DFT results

Within HSE, neutral antisite Se on the Te sublattice (site 1 of 3) in trigonal Pb₆SSe₂Te₃ (#156) (36-atom cell, from the pure elements) (remark: doubtful: it includes the strain energy of another functional's geometry) is found to have a formation energy of -0.23 eV. Neutral antisite Te on the Zn sublattice (next to 1 S and 3 Te) in orthorhombic Zn₈SSeTe₆ (#25) (32-atom cell, from the pure elements) was studied in GGA-PBEsol, where its formation energy equals 3.00 eV. Within r²SCAN, neutral antisite Ni on the Mg sublattice in tetragonal MgPt₂Ni (#123) (32-atom cell, from the pure elements) is found to have a formation energy of 1.61 eV. Neutral antisite Cd on the Zn sublattice in orthorhombic Cd₃ZnSe₂Te₂ (#25) (32-atom cell, from the pure elements) was studied in HSE, where its formation energy equals 0.04 eV. The neutral Si vacancy (site 7 of 14) in rhombohedral GeSi₇ (#160) (48-atom cell, Ge-rich) was studied in GGA-PBEsol (remark: doubtful: a label or description may not fit the structure that was computed), where its formation energy equals 2.59 eV. Within rVV10, a neutral native S interstitial in trigonal GaAlSeS (#156) (36-atom cell, from the pure elements) is found to have a formation energy of 1.30 eV. Within SevenNet-0 (machine-learned potential), neutral antisite Ni on the Sb sublattice (4-fold site) in tetragonal La₂PdNi₄Sb₃ (#115) (30-atom cell, from the pure elements) is found to have a formation energy of 2.39 eV. A neutral native Ge interstitial in tetragonal Y₂Pt₄Ge₃Si (#115) (30-atom cell, from the pure elements) was studied in r2SCAN+D3(BJ)-ATM (remark: doubtful: it includes the strain energy of another functional's geometry), where its formation energy equals 2.30 eV. The neutral Ba vacancy in tetragonal Ba₂CuWO₆ (#139) (30-atom cell, from the pure elements) was studied in MS0 (remark: doubtful: it includes the strain energy of another functional's geometry), where its formation energy equals 8.21 eV. Within r²SCAN, a neutral Cr vacancy (14-fold site) in V4MoCr3 (Pmmm) (32-atom cell, from the pure elements) is found to have a formation energy of 2.88 eV. Within r2SCAN+SOC, neutral antisite Au on the In sublattice (site 4 of 4) in orthorhombic Au₇AgIn₆Sn₂ (#25) (32-atom cell, from the pure elements) (remark: doubtful: it includes the strain energy of another functional's geometry) is found to have a formation energy of 0.72 eV. Within r²SCAN, neutral antisite Mn on the Rh sublattice in rhombohedral Ca₂MnRh₃ (#166) (36-atom cell, from the pure elements) (remark: doubtful: it includes the strain energy of another functional's geometry) is found to have a formation energy of 0.76 eV. Within SevenNet-l3i5 (machine-learned potential), a neutral Y vacancy (site 2 of 3) in SrY3Zn4 (P4/mmm) (32-atom cell, from the pure elements) is found to have a formation energy of 1.31 eV. Within r2SCAN-L, a neutral F interstitial in Ga5As3Sb2 (Cm) (30-atom cell, from the pure elements) (remark: doubtful: it includes the strain energy of another functional's geometry) is found to have a formation energy of -2.02 eV. A neutral Nb-on-W antisite (site 2 of 3) in NbW7 (R-3m) (32-atom cell, Nb-rich) was studied in r²SCAN, where its formation energy equals -0.25 eV. Within MACE-MPA-0 (machine-learned potential), a neutral Se vacancy (site 6 of 6) in a sheet of SnPt3S2Se6 (36-atom cell, from the pure elements) is found to have a formation energy of 1.68 eV.